Simulation summary

Calculations on Cd on Ga's site next to Sn on Ga's site in wurtzite GaN [P63mc] (charge +1, spin 1/2, about Cs symmetry, nucleus: Ga with 4 N at 1.94 to 1.95 Å, 4.35 Å from the atom with the most spin, mean of 2 alike) with PBEsol on HSE06 geometries yield a nuclear quadrupole coupling constant (NQCC) of gallium-69 of 2.68 MHz and a net unpaired spin inside the atomic Voronoi polyhedron of 0.001 electrons.